Computed values

Crystal	Symmetry	Theory	Result
Pu4ZrO10	R-3m	r²SCAN+U	average Bader charge of Pu 2.51 e; average Bader charge of Zr 2.71 e; average Bader charge of O -1.28 e
Ca3Rh2Zn3	Pnma	r²SCAN	average Bader charge of Ca 1.34 e; average Bader charge of Rh -1.44 e; average Bader charge of Zn -0.38 e
Sr2AuSi	Amm2	r²SCAN	average Bader charge of Sr 1.33 e; average Bader charge of Au -1.67 e; average Bader charge of Si -0.98 e
AuGeP2	I-42d	r²SCAN	average Bader charge of Au -0.16 e; average Bader charge of Ge 0.70 e; average Bader charge of P -0.27 e
ScZr3N	P2_1/c	r²SCAN	average Bader charge of Sc 1.07 e; average Bader charge of Zr 0.30 e; average Bader charge of N -1.96 e
strontium metaphosphate	C2/c	r²SCAN	average Bader charge of Sr 1.73 e; average Bader charge of P 3.87 e; average Bader charge of O -1.58 e
AlCrO4	Cmmm	r²SCAN+U	average Bader charge of Al 2.59 e; average Bader charge of Cr 2.23 e; average Bader charge of O -1.21 e
Sc4NiC2Bi	P-6m2	r²SCAN	average Bader charge of Sc 1.64 e; average Bader charge of Ni -1.20 e; average Bader charge of C -2.23 e; average Bader charge of Bi -0.90 e